Computed values

When ScGaGe (Cmcm, no. 63) is calculated with MS1 (remark: doubtful: it includes the strain energy of another functional's geometry), the formation energy per atom is -0.6 eV atom⁻¹. When Nb$_{8}$Ni$_{3}$Au (C2/m, no. 12) is calculated with MACE-MPA-0 (machine-learned potential), the formation energy per atom is -0.1 eV atom⁻¹. We ran rSCAN on LuTaSe4 (P2/c) (remark: doubtful: it includes the strain energy of another functional's geometry) and found that its formation energy per atom is -1.2 eV atom⁻¹. When Fe$_{2}$Pt$_{3}$Ni$_{2}$ (R3m, no. 160) is calculated with MACE-MPA-0 (machine-learned potential), the formation energy per atom is 0.0 eV atom⁻¹. When CaCuSbTe$_{3}$ (P2$_{1}$/m, no. 11) is calculated with SG4, the formation energy per atom is -0.5 eV atom⁻¹. We ran MS2 on PtPd$_{2}$NiGe$_{4}$ (Pm, no. 6) (remark: doubtful: it includes the strain energy of another functional's geometry) and found that its formation energy per atom is -0.5 eV atom⁻¹. We ran PBEsol on HfZrFe7 (Cm) and found that its formation energy per atom is -0.2 eV atom⁻¹. When YBO$_{3}$ (R$\bar{3}$c, no. 167) is calculated with PBEsol, the formation energy per atom is -3.2 eV atom⁻¹. When MnPtS$_{2}$ (R$\bar{3}$m, no. 166) is calculated with r2SCAN (remark: doubtful: it relaxed to a cell whose proportions differ from the given one's by over 8%), the formation energy per atom is -0.5 eV atom⁻¹. When Ca4Ir2TiPtN4 (Fmmm) is calculated with r2SCAN, the formation energy per atom is -0.9 eV atom⁻¹. When BaCaSnAs$_{2}$ (Cmc2$_{1}$, no. 36) is calculated with PBEsol, the formation energy per atom is -0.9 eV atom⁻¹. When SbOCl (P4/nmm) is calculated with SevenNet-l3i5 (machine-learned potential) (remark: doubtful: it relaxed to a cell whose proportions differ from the given one's by over 8%), the formation energy per atom is -1.2 eV atom⁻¹. Experimentally, SbOCl (P21/c) has a formation enthalpy of -374 kJ/mol (single crystal, 298 K). When Ga2PAs (P4/mmm) is calculated with HSE06 (remark: doubtful: it includes the strain energy of another functional's geometry), the formation energy per atom is 0.0 eV atom⁻¹. We ran r2SCAN on Mg$_{3}$Y$_{2}$Co$_{2}$ (C2/m, no. 12) and found that its formation energy per atom is 0.0 eV atom⁻¹. We ran HSE06 on Hf$_{2}$TiNi$_{4}$Ge$_{4}$ (Immm, no. 71) and found that its formation energy per atom is -0.7 eV atom⁻¹. When FePTe (P2$_{1}$/c, no. 14) is calculated with HSE06, the formation energy per atom is -0.1 eV atom⁻¹. When Cs$_{2}$Rb$_{2}$KCuAs$_{2}$ (R$\bar{3}$m, no. 166) is calculated with PBEsol, the formation energy per atom is -0.3 eV atom⁻¹. When La2FeO4 (I4/mmm) is calculated with r2SCAN (remark: doubtful), the formation energy per atom is -3.0 eV atom⁻¹. When AuGaSeTe (P$\bar{6}$m2, no. 187) is calculated with optB88-vdW, the formation energy per atom is 0.0 eV atom⁻¹. We ran r2SCAN on TiGeO$_{4}$ (C2/m, no. 12) and found that its formation energy per atom is -2.6 eV atom⁻¹. We ran HSE06 on Sc$_{4}$Ir$_{2}$Zn (R$\bar{3}$m, no. 166) (remark: doubtful: it includes the strain energy of another functional's geometry) and found that its formation energy per atom is -0.9 eV atom⁻¹. When MoPd$_{3}$Si$_{5}$ (P3m1, no. 156) is calculated with PET-OMat-S (machine-learned potential), the formation energy per atom is -0.1 eV atom⁻¹. We ran MS-B86bl on WAlGe (I4mm, no. 107) and found that its formation energy per atom is -0.1 eV atom⁻¹. We ran PBEsol on Hf$_{3}$Co$_{2}$Ga$_{3}$ (P$\bar{6}$2m, no. 189) and found that its formation energy per atom is -0.6 eV atom⁻¹. When SnZnTe$_{2}$ (P3m1, no. 156) is calculated with HSE06+D3(BJ), the formation energy per atom is -0.2 eV atom⁻¹. We ran MACE-MPA-0 (machine-learned potential) on MoIrCo (P2$_{1}$/m, no. 11) and found that its formation energy per atom is -0.1 eV atom⁻¹. When K2PdH3Cl (Amm2) is calculated with PBEsol, the formation energy per atom is -0.6 eV atom⁻¹. When MnRuRhGe (F$\bar{4}$3m, no. 216) is calculated with MACE-MPA-0 (machine-learned potential), the formation energy per atom is -0.4 eV atom⁻¹. We ran r2SCAN on Ge1 Hf1 Si2 W2 (No. 38) and found that its formation energy per atom is 0.1 eV atom⁻¹. We ran MACE-MPA-0 (machine-learned potential) on MnRh$_{3}$Al$_{2}$ (P4/mmm, no. 123) (remark: not the ground state) and found that its formation energy per atom is -0.8 eV atom⁻¹. We ran PBEsol on Mo$_{2}$CrSi$_{6}$ (C222, no. 21) and found that its formation energy per atom is -0.5 eV atom⁻¹. When Ag$_{3}$Ga$_{2}$BiSe$_{6}$ (C2/m, no. 12) is calculated with PET-OMAD-S (machine-learned potential), the formation energy per atom is -0.3 eV atom⁻¹.